Calculated properties

Ba2ZnH6 (#164), -1.2% biaxial strain in the (0001) plane / GGA-PBEsol / E_strained − E_unstrained 1.363 meV atom⁻¹ / avg. in-plane stress (+ = tension) -1.450 GPa
TiAu4 (#87), -1.5% uniaxial strain along [100] / EAM (force field) / E_strained − E_unstrained 0.524 meV atom⁻¹ / σ_uniaxial (tensile > 0) -0.645 GPa
Pb3Sn3Se2Te4 (#12), -1.5% biaxial strain in the (010) plane / GGA-PBEsol / E_strained − E_unstrained 3.761 meV atom⁻¹ / avg. in-plane stress (+ = tension) -1.379 GPa
NaAg4Br5 (#139), +1.6% biaxial strain in the (001) plane / GGA-PBEsol / E_strained − E_unstrained 2.332 meV atom⁻¹ / avg. in-plane stress (+ = tension) 0.958 GPa
low cristobalite (silicon dioxide), +1% biaxial strain in the (100) plane / PET-OMat-S (machine-learned potential) / E_strained − E_unstrained 0.221 meV atom⁻¹ / avg. in-plane stress (+ = tension) 0.393 GPa
Tl2HgSiSe4 (#121), +1.5% biaxial strain in the (100) plane / PET-OMat-S (machine-learned potential) / E_strained − E_unstrained 1.970 meV atom⁻¹ / avg. in-plane stress (+ = tension) 0.716 GPa
stannite-type copper zinc tin sulfide, +2.25% uniaxial strain along [100], other dimensions held / PET-OMat-S (machine-learned potential) / E_strained − E_unstrained 2.919 meV atom⁻¹ / σ_uniaxial (tensile > 0) 2.011 GPa
LaZnPO (R-3m), -1.5% uniaxial strain along [11-20] / r²SCAN / E_strained − E_unstrained 1.961 meV atom⁻¹ / σ_uniaxial (tensile > 0) -2.272 GPa